DFT results

At the optB88-vdW on rev-vdW-DF2 geometries level, an ordered monolayer of the carboxylic acid C7HF5O2 (R-COOH → RCOO* + ½ H2, R = pentafluorophenyl) on bare Rh(111) (3.22 molecules per nm², 2 per cell) (remark: not checked against measurements) shows a reaction energy per molecule (from the uncoated surface and the gas, negative if favourable) of -1.55 eV.
At the rev-vdW-DF2 level, an ordered monolayer of the thiol C4H10S (R-SH → RS* + H*, R = butyl, H* on a surface anion) on bare AlN(10-10) (3.24 molecules per nm², 1 per cell) (remark: not checked against measurements) shows a reaction energy per molecule (from the uncoated surface and the gas, negative if favourable) of -3.32 eV and a reaction energy per area (from the uncoated surface and the gas, negative if favourable) of -10.8 eV/nm².
According to BEEF-vdW on rev-vdW-DF2 geometries, an ordered monolayer of the aminosilane C16H37NSi (O-H* + R-SiMe2(NMe2) → O-SiMe2R* + HNMe2, R = dodecyl) on hydroxylated monoclinic ZrO2(-111), with 4.5 bridging OH per nm² (2.25 molecules per nm², 1 per cell) (remark: not checked against measurements; includes a rearrangement of the surface) has a reaction energy per molecule (from the uncoated surface and the gas, negative if favourable) of -1.65 eV.
According to r2SCAN+rVV10 on rev-vdW-DF2 geometries, an ordered monolayer of the thiol C4H10S (R-SH → RS* + ½ H2, R = butyl) on clean RuAl(110) (grafting density 3.19 molecules/nm², 2 per simulation cell) (remark: not checked against measurements; r2SCAN+rVV10's magnetism here may be an artefact) has a reaction energy per molecule (from the uncoated surface and the gas, negative if favourable) of -2.56 eV and a work function of the uncoated surface of 4.82 eV.